Within MS2, In5GaAs6 (P31m, #157) (remark: doubtful: it includes the strain energy of another functional's geometry) is found to have a ΔH_mix relative to InAs (P63mc) and GaAs (P63mc) of 4.965 meV atom⁻¹.